{"formula": "beta-silicon carbide", "case": "Mg replacing Si, 3C polytype, charge +1, spin 3/2, about Td symmetry, nucleus: Si with 4 C at 1.88 to 1.89 Å, 3.58 Å from the atom with the most spin, mean of 6 alike", "xc": "r2SCAN on HSE06 geometries", "remark": "the isotropic part lacks core polarization", "isotropic hyperfine constant a(²⁹Si) [MHz]": 0.80, "²⁹Si dipolar hyperfine coupling T (A∥ = a_iso + 2T) [MHz]": -0.10}
{"formula": "silicon-I", "case": "substitutional Au complexed with substitutional Bi, charge -1, spin 1/2, about C1 symmetry, nucleus: Si with 4 Si at 2.36 to 2.37 Å, 3.81 Å from the atom with the most spin, mean of 2 alike", "xc": "HSE06", "remark": "the isotropic part lacks core polarization", "isotropic hyperfine constant a(²⁹Si) [MHz]": -27.0, "²⁹Si dipolar hyperfine coupling T (A∥ = a_iso + 2T) [MHz]": -3.90}